Simulation summary

crystal	space group	case	theory	mean radial displacement of the defect's first coordination shell (positive outward) [Å]	max. displacement of host atoms [Å]
SnGe15	Amm2	neutral Ge vacancy (site 1 of 11), 32-atom cell	DFT-r2SCAN	-0.277	0.430
Pd2YbSi2	I4/mmm	neutral silicon vacancy (VSi), supercell of 25 atoms	DFT-r2SCAN	0.056	0.091
Al5P2AsSb2	Cm	neutral P vacancy (site 1 of 2), 30-atom cell	DFT-r2SCAN	-0.352	1.273
LaCa4Se5	I4/mmm	neutral selenium vacancy (VSe) (next to 6 Ca), supercell of 30 atoms	DFT-r2SCAN	-0.013	0.034
TaHf3VS10	P3m1	neutral vanadium-on-hafnium antisite (site 1 of 3), supercell of 45 atoms	r2SCAN+D3(BJ)	-0.101	0.117
ordered Cd0.875Hg0.125S0.5Se0.5	P1	neutral selenium vacancy (VSe) (site 2 of 4), supercell of 32 atoms	DFT-r2SCAN	-0.270	0.757
Sc4P3Te	P63/mmc	neutral P vacancy (site 1 of 2), 48-atom cell	DFT-r2SCAN	0.105	0.105
Al3Co2Nb	P4/mmm	neutral cobalt vacancy (VCo), supercell of 24 atoms	DFT-r2SCAN	-0.064	0.072
ordered CsCl0.75Br0.25	I4/mmm	neutral chlorine-on-bromine antisite (ClBr), supercell of 32 atoms	DFT-PBEsol	-0.062	0.069
RuVTi2O6	R3	neutral titanium vacancy (Vac_{Ti}) (site 2 of 2), supercell of 40 atoms	DFT-r2SCAN	0.107	0.238
Al2Ag2La	P4/nmm	neutral silver vacancy (VAg) (5-fold site), supercell of 40 atoms	DFT-r2SCAN	-0.563	2.151
RhTaP	P31m	neutral rhodium-on-phosphorus antisite (RhP) (9-fold site), supercell of 27 atoms	DFT-r2SCAN	0.029	0.062
ordered Sc0.2Al0.8N	I-4m2	neutral aluminum vacancy (VAl) (site 1 of 2), supercell of 50 atoms	DFT-HSE06	0.335	0.367
ordered Hf0.2Zr0.8C	C2/m	neutral carbon vacancy (VC) (site 3 of 3), supercell of 30 atoms	DFT-r2SCAN	0.113	0.115
ordered In0.875Ga0.125P0.625As0.375	P3m1	neutral phosphorus vacancy (VP) (site 2 of 5), supercell of 48 atoms	DFT-r2SCAN	-0.274	0.387
Al2CuZr	C2/m	neutral zirconium vacancy (VZr) (20-fold site), supercell of 36 atoms	DFT-r2SCAN	-0.007	0.107
Pd3SbO8	R-3m	neutral antimony-on-palladium antisite (SbPd), supercell of 24 atoms	DFT-r2SCAN	-0.050	0.245
SnSi2Ge3	P63mc	neutral germanium vacancy (VGe) (next to 4 Si), supercell of 36 atoms	DFT-r2SCAN	-0.628	2.200
CaB12Sn	Fm-3m	neutral calcium vacancy (VCa), supercell of 56 atoms	DFT-r2SCAN	-0.004	0.009
dititanium nitride	P-3m1	neutral titanium vacancy (VTi), supercell of 27 atoms	DFT-r2SCAN	0.101	0.102
ordered Hf0.5Zr0.5Sb0.5As0.5	P-3m1	neutral hafnium-on-antimony antisite (HfSb), supercell of 32 atoms	DFT-r2SCAN	0.047	0.050
Li4NaNBr2	R-3m	neutral sodium vacancy (VNa), supercell of 32 atoms	DFT-r2SCAN	0.067	0.195
MoW2Se2Te4	P3m1	neutral tellurium vacancy (VTe) (site 1 of 4), supercell of 36 atoms	r2SCAN+rVV10	-0.092	0.115
In4N2AsSb	Pmm2	neutral Sb-on-As antisite, 32-atom cell	DFT-r2SCAN	0.129	0.133